When MoNi4 in I4/m is calculated with BEEF-vdW, the ΔE_f is -0.07 eV per atom.
We ran optPBE-vdW on MgZnSe2 in R3m (+1.5% (0001) biaxial strain) and found that its elastic strain energy is 3.233 meV/atom and its mean biaxial stress (tension positive) is 1.383 GPa.
When MgTe in R3m (-0.5% biaxial strain in the (0001) plane) is calculated with PET-OMat-S (machine-learned potential), the elastic strain energy is 0.319 meV/atom and the mean biaxial stress (tension positive) is -0.296 GPa.
When CuGaSn in F-43m is calculated with N12, the lowest zone-center optical phonon frequency (negative if imaginary) is 132.7 cm^-1.
When ScInAl2N4 in P-4m2 is calculated with rSCAN, the ΔE_f is -1.25 eV per atom.
When ScGeSbTe4 in R3m (+3% biaxial strain in the (0001) plane) is calculated with rVV10, the average volume per atom is 32.4 Å3/atom.
We ran DFT-HSE06 on BaCu2As2 in P4/nmm and found that its average volume per atom is 20.0 Å3/atom.
We ran DFT-PBEsol on Ag2Li2SrP2 in R-3m (remark: without LO-TO splitting) and found that its highest-frequency Γ mode without LO–TO splitting is 411 cm^-1.
We ran MACE-MPA-0+D3(BJ) (machine-learned potential) on TeAsBr in P63mc and found that its C44 is 7.20 GPa and its ν_H is 0.264.
When Cs2PbCl2At2 in I4/mmm (under 1.5 GPa pressure) is calculated with HSE12s, the lowest zone-center optical phonon frequency (negative if imaginary) is 21.46 cm^-1.
When Hf2LiGa in Fm-3m is calculated with PET-MAD-S 1.6 (machine-learned potential), the average volume per atom is 17.8 Å3/atom.
We ran DFT-PBEsol on Y2LuAlO in P4/mmm (at 10 GPa) (remark: without LO-TO splitting) and found that its highest-frequency Γ mode without LO–TO splitting is 518 cm^-1.
When MgCd4Se5 in I-4 is calculated with DFT-HSE06 (remark: without LO-TO splitting), the highest-frequency Γ mode without LO–TO splitting is 272 cm^-1.
We ran DFT-HSE06 on K2NaBi in P63/mmc (-1% biaxial strain in the (0001) plane) and found that its calculated VBM–CBM gap is 0.39 eV.
When Ag2Sn3 in P-3m1 is calculated with AM05, the D(E) averaged from about 0.2 eV below to about 0.2 eV above E_F is 0.429 states/eV per atom.
When NiRe2O8 in P-3m1 is calculated with LDA+U, the maximum site-projected spin moment is 1.781 Bohr magnetons.